{"compound": "ordered Ba0.5Sr0.5RuO3", "space_group": "Amm2", "method": "PBEsol", "average DOS within approximately ±0.4 eV of the Fermi level [states/eV per atom]": 0.609}
{"compound": "Ag2InSb", "space_group": "Pmm2", "method": "r2SCAN", "average DOS within approximately ±0.4 eV of the Fermi level [states/eV per atom]": 0.351}
{"compound": "ordered Ta0.6Nb0.4C", "space_group": "C2/m", "system": "neutral Ta-on-Nb antisite defect, supercell of 30 atoms", "method": "PBEsol", "average DOS within approximately ±0.4 eV of the Fermi level [states/eV per atom]": 0.328}
{"compound": "CoFe3", "space_group": "P4/mmm", "method": "PBEsol", "average DOS within approximately ±0.4 eV of the Fermi level [states/eV per atom]": 0.736, "near-EF spin polarization [%]": 4.60, "largest local spin magnetic moment μ_spin [Bohr magnetons]": 2.517}
{"compound": "BInP2", "space_group": "P3m1", "system": "Cd dopant on an In site, site fraction 1/9", "method": "r2SCAN", "average DOS within approximately ±0.4 eV of the Fermi level [states/eV per atom]": 0.112}
{"compound": "AgAlLi2", "space_group": "F-43m", "system": "neutral Ag-on-Li antisite defect (next to 4 Al and 4 Li), supercell of 32 atoms", "method": "PBEsol", "average DOS within approximately ±0.4 eV of the Fermi level [states/eV per atom]": 0.320}
{"compound": "AgAl5Ta2", "space_group": "P4/mmm", "system": "Hg dopant on an Al site (next to 2 Ag, 6 Al and 4 Ta), site fraction 1/20", "method": "SCAN", "average DOS within approximately ±0.4 eV of the Fermi level [states/eV per atom]": 0.538}
{"compound": "CrB-type CaSi", "system": "neutral interstitial O, supercell of 32 atoms", "method": "PBEsol", "average DOS within approximately ±0.4 eV of the Fermi level [states/eV per atom]": 0.391}
{"compound": "ordered NiP0.5As0.5", "space_group": "C2/m", "system": "neutral As vacancy, supercell of 32 atoms", "method": "PBEsol", "average DOS within approximately ±0.4 eV of the Fermi level [states/eV per atom]": 0.506}
{"compound": "N4NbTi3", "space_group": "Cmmm", "system": "C dopant on a N site (next to 1 Nb and 5 Ti), 6.25% C-doped", "method": "r2SCAN", "average DOS within approximately ±0.4 eV of the Fermi level [states/eV per atom]": 0.412}
{"compound": "Hf2Ti2NbC5", "space_group": "Imm2", "method": "PBEsol", "average DOS within approximately ±0.4 eV of the Fermi level [states/eV per atom]": 0.222}
{"compound": "Cu5Sn2Te7", "space_group": "C2", "system": "In dopant on a Cu site (site 2 of 3), 20% In-doped", "method": "PBEsol", "average DOS within approximately ±0.4 eV of the Fermi level [states/eV per atom]": 0.321}
{"compound": "B4TaZn", "space_group": "Pmmm", "method": "PBE", "average DOS within approximately ±0.4 eV of the Fermi level [states/eV per atom]": 0.172}
{"compound": "PdTeSe", "space_group": "P3m1", "method": "optB88-vdW", "average DOS within approximately ±0.4 eV of the Fermi level [states/eV per atom]": 0.465}
{"compound": "Cd3Sc", "space_group": "P63/mmc", "system": "Mn dopant on a Sc site, site fraction 1/6", "method": "PBE", "average DOS within approximately ±0.4 eV of the Fermi level [states/eV per atom]": 0.561, "near-EF spin polarization [%]": -5.40, "total spin moment per cell [Bohr magnetons]": 3.34, "largest local spin magnetic moment μ_spin [Bohr magnetons]": 3.950}
{"compound": "MoGeSi", "space_group": "I4mm", "method": "AM05", "average DOS within approximately ±0.4 eV of the Fermi level [states/eV per atom]": 0.173}
{"compound": "Pt2Se6Sn", "space_group": "P-3m1", "system": "P dopant on a Se site (site 1 of 3), site fraction 1/24", "method": "r2SCAN+D3(BJ)", "average DOS within approximately ±0.4 eV of the Fermi level [states/eV per atom]": 0.130}
{"compound": "nickeline (AsNi)", "system": "(11-20) surface plane, d_slab = 7.3 Å", "method": "PBE", "average DOS within approximately ±0.4 eV of the Fermi level [states/eV per atom]": 0.629}
{"compound": "Ge2PbSi", "space_group": "R3m", "system": "neutral Pb vacancy, supercell of 28 atoms", "method": "LDA", "average DOS within approximately ±0.4 eV of the Fermi level [states/eV per atom]": 0.288}
{"compound": "CuLa4NiO8", "space_group": "Cmmm", "method": "WC", "remark": "doubtful", "average DOS within approximately ±0.4 eV of the Fermi level [states/eV per atom]": 0.368, "near-EF spin polarization [%]": -44.71}
{"compound": "AuInSeTe", "space_group": "R3m", "system": "Pb dopant on an In site, site fraction 1/7", "method": "PBEsol+D3(BJ)", "remark": "doubtful", "average DOS within approximately ±0.4 eV of the Fermi level [states/eV per atom]": 0.212}
{"compound": "CoFe2Ni", "space_group": "Pmm2", "system": "Pt dopant on a Ni site (next to 3 Co, 8 Fe and 1 Ni), site fraction 1/6", "method": "PBEsol", "average DOS within approximately ±0.4 eV of the Fermi level [states/eV per atom]": 1.093, "near-EF spin polarization [%]": -32.05, "total spin moment per cell [Bohr magnetons]": 43.07, "largest local spin magnetic moment μ_spin [Bohr magnetons]": 2.560}
{"compound": "CW2", "space_group": "P-31m", "system": "N dopant on a C site (site 1 of 2), site fraction 1/9", "method": "PBEsol", "average DOS within approximately ±0.4 eV of the Fermi level [states/eV per atom]": 0.583}
{"compound": "RuNiAl3", "space_group": "I4mm", "system": "neutral Ru-on-Ni antisite, 25-atom cell", "method": "r2SCAN", "average DOS within approximately ±0.4 eV of the Fermi level [states/eV per atom]": 0.290}
{"compound": "ZrTiN2", "space_group": "R-3m", "system": "Hf substituting for Ti, 25% Hf", "method": "r2SCAN", "average DOS within approximately ±0.4 eV of the Fermi level [states/eV per atom]": 0.357}
{"compound": "TaSi4C5", "space_group": "P3m1", "method": "PBEsol", "average DOS within approximately ±0.4 eV of the Fermi level [states/eV per atom]": 0.225}
{"compound": "Mo2Nb", "space_group": "P-3m1", "method": "SCAN", "average DOS within approximately ±0.4 eV of the Fermi level [states/eV per atom]": 0.551}
{"compound": "ReS8W3", "space_group": "Pmm2", "method": "vdW-DF-cx", "average DOS within approximately ±0.4 eV of the Fermi level [states/eV per atom]": 0.224}
{"compound": "LiS6Ti3", "space_group": "P-3m1", "system": "neutral Ti vacancy (site 1 of 2), supercell of 30 atoms", "method": "PBE+D3(BJ)", "average DOS within approximately ±0.4 eV of the Fermi level [states/eV per atom]": 0.564}
{"compound": "ThSi2", "space_group": "I41/amd", "system": "La substituting for Th, 10% La", "method": "r2SCAN+SOC", "average DOS within approximately ±0.4 eV of the Fermi level [states/eV per atom]": 0.613}
{"compound": "AgCu2Sn", "space_group": "Pmn21", "system": "In dopant on a Sn site, site fraction 1/8", "method": "r2SCAN", "average DOS within approximately ±0.4 eV of the Fermi level [states/eV per atom]": 0.261}
{"compound": "ordered TiTa0.5Nb0.5Ru2", "space_group": "R-3m", "system": "neutral Nb-on-Ru antisite defect (next to 1 Nb, 3 Ta and 4 Ti), supercell of 32 atoms", "method": "PBEsol", "average DOS within approximately ±0.4 eV of the Fermi level [states/eV per atom]": 0.769}